In the lab, unstrained LaLuO3 (perovskite, Pnma) shows an optical gap of 5.6 eV. LaLuO3 in P3m1 (-0.75% uniaxial strain along [11-20]) was studied in HSE06@PBE, where its calculated smallest direct gap equals 6.292 eV.
Within DFT (r2SCAN), RuPtRhAl in F-43m, no. 216 (remark: without LO-TO splitting) is found to have a top optical phonon of 258 cm-1.